Computed values

crystal	symmetry	case	method	remark	result
e + SiFClBr₂ → F + SiClBr₂+ + 2e (dissociative ionization, gas phase)	-	-	B2GP-PLYP-D3(BJ)//ωB97X-D3(BJ)	not checked against measurements	thermochemical threshold energy at 0 K 14.03 eV
Mo(CO)₂(PH₃) → Mo(CO)₂ + PH₃ (gas phase)	-	-	B2GP-PLYP-D3(BJ)//ωB97X-D3(BJ)	not checked against measurements; a ground state's spin is unsure	bond dissociation energy at 0 K 2.19 eV
cyclo[CH2CHCHCHCHCH] adsorbed on Ru(0001) precovered with 9.8 O per nm²	-	A = 1.02 nm²	RPBE//rev-vdW-DF2	the same calculation in rev-vdW-DF2 missed its lab check on clean surfaces; an adsorbed state may be short-lived	formation energy (against CH4(g) and H2(g)) 7.87 eV; change in adsorption energy from the clean surface (positive if weaker) 1.50 eV
zircon-type HfSiO₄	-	silicon on the hafnium site, charge 0, atom: Si with 5 O at 1.77 to 1.89 Å and 1 Si at 2.57 Å, part of the defect	HSE06 ΔSCF on r2SCAN geometries	such values missed their lab check; the frozen core may make Si's shifts 10 to 20% too large	core-level Si 2p binding-energy shift (relative to the perfect crystal) 2.59 eV
gas-phase reaction ZnHBr → Zn + HBr	-	-	ωB97M(2)//PBE0-D3(BJ)	not checked against measurements; the program warned about an electronic state	activation enthalpy at 298 K (one step) 288.9 kJ/mol
Al	Fm3̄m	one oxygen atom captured by a single vacancy, O coordinated by 3 Al, vacancy formation energy included, O from H₂O releasing H₂	PBEsol on rescaled r2SCAN geometries	not checked against measurements	solution energy (without zero-point energy) -0.16 eV; solution energy (with zero-point energy from r2SCAN) -0.37 eV
hydrogen-passivated germanium (110) surface	-	reaction SiHCl3(g) + H* → SiHCl2* + HCl(g) (exchange with a surface group; the two bonds swap partners) at a surface Ge atom, surface supercell of 1.36 nm²	transition-state theory on rev-vdW-DF2//r2SCAN+rVV10	not checked against measurements	log10 of the rate of crossing the barrier in s⁻¹ (from the gas at 1 Torr, per free site, 300 °C) -13.9; log10 of the rate of crossing the barrier in s⁻¹ (from the gas at 1 Torr, per free site, 400 °C) -11.5; log10 of the rate of crossing the barrier in s⁻¹ (from the gas at 1 Torr, per free site, 500 °C) -9.7; log10 of the rate constant of crossing the barrier in s⁻¹ (from the adsorbed state, 300 °C) -4.7; log10 of the rate constant of crossing the barrier in s⁻¹ (from the adsorbed state, 400 °C) -2.1; log10 of the rate constant of crossing the barrier in s⁻¹ (from the adsorbed state, 500 °C) -0.2
a-InGaO (In:Ga = 3:1)	-	In atom (bonded to 6 O; to 5 O without the defect; 2.82 Å from the defect) at interstitial H (charge -1; as a hydroxyl; nearest metals In at 2.5 Å, In at 2.5 Å, In at 2.8 Å, In at 3.0 Å and In at 3.1 Å)	LAK on r2SCAN geometries	such values missed their lab check, which had only other elements; a learned potential made the glass; it may ionize in a larger cell; metals trap two of the electrons, and in HSE06 such forms are almost never as stable as charge +1; includes a lasting rearrangement of the glass	quadrupole coupling C_Q of ¹¹⁵In -398 MHz
LaPt₄In	F4̄3m	r²SCAN geometry	LAK + Boltzmann transport with a constant mean free path	not checked against measurements	transverse orbital magnetoresistance Δρ/ρ (averaged over three axes, with field times mean free path at 100 T nm) 1.2 %; transverse orbital magnetoresistance Δρ/ρ (averaged over three axes, with field times mean free path at 1000 T nm) 50 %; longitudinal orbital magnetoresistance Δρ/ρ (averaged over three axes, with field times mean free path at 100 T nm) 0.71 %; longitudinal orbital magnetoresistance Δρ/ρ (averaged over three axes, with field times mean free path at 1000 T nm) 31 %
HfZrO4	Pc	Al on Zr's site next to C on O's site, polar orthorhombic phase, Hf and Zr in alternate (001) planes, charge +3, on the O site with 2 Zr at 2.04 to 2.16 Å and 1 Hf at 2.13 Å	r2SCAN	-	Bader charge of O (one atom 3.4 Å from the defect's centre) -1.32 e; Bader charge of Hf (one atom 3.4 Å from the defect's centre) 2.67 e; Bader charge of Hf (one atom 3.5 Å from the defect's centre) 2.62 e; Bader charge of Zr (one atom 3.6 Å from the defect's centre) 2.65 e; Bader charge of O (mean over 2 atoms 3.6 Å from the defect's centre) -1.35 e; Bader charge of Hf (one atom 3.6 Å from the defect's centre) 2.67 e
free-standing (101)-oriented film of polar orthorhombic HfO₂ (Pmn21, 5 cation layers thick)	-	indexing cell: 3.4 × 5.1 × 3.8 Å, surfaces: bare, face naming: by as-cut polarization	r2SCAN+rVV10	not checked against measurements; the film left that phase as it relaxed, and what it became depends on the search	mean bond length in cation layer 1 (counted from the polarization's positive face) 2.048 Å; mean bond length in cation layer 2 (counted from the polarization's positive face) 2.105 Å; mean bond length in cation layer 3 (counted from the polarization's positive face) 2.111 Å; mean bond length in cation layer 4 (counted from the polarization's positive face) 2.085 Å; mean bond length in cation layer 5 (counted from the polarization's positive face) 2.033 Å
Si dangling bond (back-bonded to two Ge and one Si) near the HfO₂/SiO₂/Si₀.₇₅Ge₀.₂₅(001) interface with Si₀.₇₅Ge₀.₂₅ strained to Si	-	0.6 Å into the Si0.75Ge0.25 from interface 4, the lower (001) face of Si0.75Ge0.25 against SiO2, total charge 0, reaction: Si-H + NH3 → Si-NH2 + H2	r2SCAN + harmonic transition-state theory	one path at one site in one model; the bonds that change differ from those named; an end point may not be fully relaxed; more than one step, with one saddle converged; only H's modes are counted, with one too many at the saddle; no tunnelling; not checked against measurements	kinetic isotope effect on the forward rate, hydrogen over deuterium (at 125 °C) 1.6; kinetic isotope effect on the forward rate, hydrogen over deuterium (at 400 °C) 1.3
a-In–Ga–Zn–O with cation ratio In:Ga:Zn = 1:3:2	-	O atom (bonded to 1 In and 2 Ga; 3.62 Å from the defect) at an O vacancy holding one H (charge +1; as H on metal; the missing O was bonded to 2 In, 1 Ga and 1 Zn; nearest metals In at 2.1 Å, In at 2.2 Å, Ga at 2.2 Å, Zn at 2.6 Å and Zn at 3.6 Å)	r2SCAN	such values missed their lab check; a learned potential made the glass	quadrupole coupling C_Q of ¹⁷O 4.68 MHz; field-gradient asymmetry η 0.50
aqueous conversion of [TaF2(OH)4]⁻ (octahedral, singlet) to [TaOF2(OH)2(H2O)]⁻ (octahedral, singlet)	-	liquid water as the balancing species	r2SCAN-D4/SMD//B3LYP-D4 with no outer waters	not checked against measurements	standard Gibbs energy change at 25 °C 0.4 kJ/mol
neutral Pd atom interacting with a neutral Re atom in vacuum	-	lowest electronic state identified	scalar-relativistic r2SCAN	-	highest occupied orbital energy (1.5 Å apart) -3.81 eV; highest occupied orbital energy (1.6 Å apart) -4.01 eV; highest occupied orbital energy (1.8 Å apart) -4.48 eV; highest occupied orbital energy (2 Å apart) -4.43 eV; highest occupied orbital energy (2.2 Å apart) -4.47 eV
[InBr(H₂O)₅]2+ (solvent: water)	-	singlet octahedral complex	B3LYP-D4/C-PCM with 12 explicit outer waters	-	mean bond length from In to Br 2.603 Å; mean bond length from In to water 2.225 Å; number of hydrogen bonds donated to the outer waters 10; number of hydrogen bonds accepted from the outer waters 3
NH₃* decomposition to NH₂* and H* on the (111) face of rhodium carrying 1.3 acetylacetonate groups per square nanometer	-	1.57 nm² cell, acac: acetylacetonate	r2SCAN+rVV10//rev-vdW-DF2	the same calculation in rev-vdW-DF2 missed its lab check on clean surfaces' barriers; the slab's lower magnetic state isn't used	activation barrier from the adsorbed reactant 1.47 eV; reverse activation barrier from the separately adsorbed products 1.27 eV
AlN	-	cadmium dopant on an aluminum site, net magnetization 2 μB (q = +1), 1 μB (q = 0)	HISS	from an extrapolated curve; such barriers missed their lab check, and real ones can be far lower	classical capture barrier from the configuration-coordinate curves (hole capture at charge 0) 0.00 eV
H at an interstitial site in amorphous In-Ga-Zn oxide (In:Ga:Zn = 2:1:1 at. ratio)	-	171-atom supercell, sample 8	HISS + transition-state theory with r2SCAN prefactors	a learned potential made the glass; the activation energy is too high, to judge by measurements	activation energy of the defect's diffusivity (charge +1, 100 to 400 °C) 1.61 eV; log10 of the diffusivity's Arrhenius prefactor in cm²/s (charge +1, 100 to 400 °C) -2.2
initially bare TiN(100), then modified (N replaced by 3 F: 2.8 per nm²)	-	recoil ejection of F from the surface, F recoil perpendicular to and away from the surface, outermost site, 2 F–Ti surface bonds, cell area 0.71 nm², 0 K	PBEsol on r2SCAN geometries	not checked against measurements	frozen-atom removal energy (to take neutral F far away with every atom frozen) 7.06 eV
GaN	F4̄3m	Ca substituting for Ga at an intrinsic stacking fault (ISF) on (111), defect charge of -1	r2SCAN	-	Bader charge of Ca (on the site nearest the fault plane) 1.44 e; distance from Ca to its nearest atom (on the site nearest the fault plane) 2.215 Å; Bader charge of Ca (far from the fault) 1.43 e; distance from Ca to its nearest atom (far from the fault) 2.21 Å
amorphous Si₃N₄ with 4.3×10¹⁴ cm⁻² NH₂ and 4.3×10¹⁴ cm⁻² NH	-	reaction C6H4N3* + H* → benzotriazole at a full inhibitor layer of benzotriazole (bound by benzotriazole + NH2* → C6H4N3* + NH3; 3.4 per nm²), supercell area of 1.16 nm²	transition-state theory on ωB97M-V//r2SCAN+rVV10	r2SCAN+rVV10 missed its lab check on layers' densities and losses; its edge-sharing tetrahedra may be unusually reactive; one patch of a glass that a learned potential made; the loss may only thin the layer; the products lie above the transition state; the saddle may be that of another motion; the slab has a lower form	log10 of the net rate per site in s⁻¹, ignoring competing reactions (150 °C) -30.6; log10 of the net rate per site in s⁻¹, ignoring competing reactions (250 °C) -21.4; log10 of the net rate per site in s⁻¹, ignoring competing reactions (350 °C) -15.2; log10 of the net rate per site in s⁻¹, ignoring competing reactions (450 °C) -10.8
zinc-blende GaAs	F-43m	vacancy on As's site, charge +1, no free-carrier scattering, 1e20 defects/cm³	r2SCAN + T-matrix and Boltzmann transport	this method missed its lab check on dopants that give free carriers; the defect's scattering is probably a little low; a lower structure may have been missed; this charge state may not be the stable one	lattice thermal conductivity at 200 K 21.0 W/(m K); lattice thermal conductivity at 400 K 13.2 W/(m K); lattice thermal conductivity at 600 K 9.86 W/(m K)
amorphous Al₂O₃ with 7.2 OH/nm²	-	reaction O-H* + MoCl5 → O-MoCl4* + HCl at a full inhibitor layer of trichloro(propyl)silane (bound by Si(nPr)Cl3 + H* → SiC3H7Cl2* + HCl; 2.7 per nm²), less one molecule per cell,, supercell area of 1.11 nm²	HSE06-D3(BJ)//r2SCAN+rVV10	not checked against measurements; one patch of a glass that a learned potential made; the slab has a lower form	transition-state energy (relative to the separated reactants) -0.44 eV; activation barrier (from the adsorbed state) 1.10 eV; shift of the transition-state energy by the inhibitor (inhibited less uninhibited surface, each at its best site) 1.00 eV; reaction energy (from the separated reactants to the adsorbed products) -1.27 eV; reaction energy (from the separated reactants to the separated products) -1.27 eV
O₂ interstitial in amorphous In₂O₃	-	relative to O₂ gas with E_F at the conduction band minimum, for a void-adjacent site whose q = 0 configuration is triplet O₂ with neither O metal-bound	HISS	a learned potential made the glass; not checked against measurements, and a related check on crystals missed; without dispersion; one site in one model	formation energy (charge 0) 0.84 eV; formation energy (charge -1) 0.76 eV
neutral Br atom interacting with a neutral Ag atom in vacuum	-	lowest-lying state found, measured from the free-atom dissociation limit	scalar-relativistic LDA	not checked against measurements	interaction energy (0.3 Å apart) 9939.8 eV; interaction energy (0.35 Å apart) 6698.2 eV; interaction energy (0.4 Å apart) 4744.0 eV; interaction energy (0.45 Å apart) 3355.9 eV; interaction energy (0.5 Å apart) 2396.4 eV; interaction energy (0.6 Å apart) 1326.6 eV
interstitial O₂ in a-InGaZnO with In:Ga:Zn = 1:3:6	-	relative to O₂ gas with E_F at the conduction band minimum, for a void-adjacent site whose q = 0 configuration is triplet O₂ with neither O metal-bound	HISS	a learned potential made the glass; not checked against measurements, and a related check on crystals missed; without dispersion; one site in one model	formation energy (charge 0) 0.95 eV
F-exchanged Si(100)-(2×1):H (one H per dimer atom) with 3.4 H per nm² converted to F	-	removal of one surface atom as SiF2(g), cell area 1.18 nm²	rev-vdW-DF2//r2SCAN+rVV10	not checked against measurements; an upper bound	removal energy (at the easiest site found, with any ligands taken from the surface) 4.63 eV
vacant O site in amorphous In–Ga–Zn oxide (In:Ga:Zn = 2:1:3)	-	number of atoms: 162, sample index: 4, Fermi level: CBM, reference: ½O₂	r2SCAN	a learned potential made the glass; not checked against measurements; corrected for the glass's own relaxation	lowest formation energy plus long-range migration barrier (charge +2) 2.91 eV
4H-SiC	-	calcium dopant on a silicon site, k configuration on the Si sublattice, M(q = -1) = 1 μ_B, M(q = -2) = 0 μ_B	HSE06	such values missed their lab check	emission width at 0 K (electron capture at charge -1) 0.40 eV; emission width at 0 K (hole capture at charge -2) 0.34 eV
NaCl	Fm-3m	(211) surface, 16.0 Å slab, with a stepped cut in a cell of 7.92 × 9.69 Å, for the Na atom 0.83 Å below the outermost atom	r2SCAN	-	Bader charge 0.89 e; shortest Na-Cl distance 2.682 Å
BH₃* → BH₂* + H* on Mo(110) precovered with 6.2 Br/nm²	-	A = 1.12 nm²	harmonic transition-state theory on RPBE//rev-vdW-DF2	-	log10 of the forward rate constant in s⁻¹ (200 °C) 12.1; log10 of the forward rate constant in s⁻¹ (300 °C) 12.3; log10 of the forward rate constant in s⁻¹ (400 °C) 12.4; log10 of the backward rate constant in s⁻¹ (300 °C, per site at unit coverages) 9.2